Calculations on Li₆CdIn₅ (P3m1, trigonal) (ε_biax = -2.4% in the (0001) plane) with PBE+D3(BJ) (remark: doubtful) yield a density of states within about 0.4 eV of the Fermi level of 0.135 states/eV per atom.